DFT results

r2SCAN on r2SCAN+rVV10 geometries gives an F atom (in F4Mo; bonded to Mo; one of 3 alike) of reacted MoF6 (split into F4Mo (on Mo and O) and 2 × F (on Mo)) on Mo(110) surface with a 1/2 ML (2×1) oxygen overlayer in threefold sites (coverage 0.89 per nm²) (remark: other products may be lower) a Bader charge of F (ground state) of -0.56 e, a Bader charge of F (with the core hole, counting its charge) of 0.04 e, an adsorbate's gain of Bader electrons with the core hole (which overstates the charge transfer) of 0.77 and a range of the initial-state F 1s shifts over the like atoms (highest less lowest) of 0.52 eV.

r2SCAN on r2SCAN+rVV10 geometries gives an F atom (bonded to Br; accepting 2 H bonds from O; one of 3 alike) of intact adsorbed BrF3 on surface-hydroxylated (0001) α-Al₂O₃ (areal density of bridging OH = 15.3 nm⁻²) (coverage 0.73 per nm²) (remark: less sure, as electrons probably drifted into a level that the hole pulls down) a Bader charge of F (with the core hole, counting its charge) of 0.03 e and an adsorbate's gain of Bader electrons with the core hole (which overstates the charge transfer) of 0.23.